Computed values

| compound | space group | method | phonon-screened direct-exciton binding energy Eb [eV] | radius of the direct exciton with lattice screening [Å] |
|---|---|---|---|---|
| RbPbIBr2 | No. 127 | Pollmann-Büttner model on r2SCAN+rVV10, with the ions' screening | 0.0321 | 18.6 |